Compound & Space group & System & Functional & Remark & Total magnetic moment per cell [μB] & max. atomic spin moment m$_{s}$ [μB] \\
\hline
spinel silicon nitride & - & Rh dopant on a Si site (4-fold site), doped with 16.7% rhodium & r2SCAN & doubtful: the moment doesn't fit the electron count, so bands are partly filled on this k-mesh & 0.760 & 0.477 \\
LiLuC$_{2}$O$_{6}$ & R$\bar{3}$ & Zn dopant on a Li site, 1 out of 4 & PBEsol & doubtful & 0.334 & 0.012 \\
scheelite-type ScVO4 & I41/a & Se substituting for V, 1 in 8 & LDA+U & - & 1 & 0.656 \\
zircon-type lutetium orthovanadate & I4$_{1}$/amd & P dopant on an O site, doped with 12.5% phosphorus & SCAN & - & 1 & 0.347 \\
Mg2Cd6S3Se5 & Cm & Sb substituting for Mg (site 1 of 2), 1 in 4 & PBEsol & doubtful & 0.222 & 0.068 \\
Sn2Pt2S5Se3 & Pm & P substituting for S (site 2 of 5), 1 in 10 & optB88-vdW & - & 0.926 & 0.357 \\
rutile GeO2 & P42/mnm & Au substituting for Ge, 1 in 8 & SOGGA & doubtful & 0.500 & 0.211 \\
Ga$_{5}$Al$_{2}$PAs$_{6}$ & I$\bar{4}$m2 & neutral P self-interstitial, supercell size: 28 atoms & r2SCAN & doubtful: the moment doesn't fit the electron count, so bands are partly filled on this k-mesh & 0.622 & 0.109 \\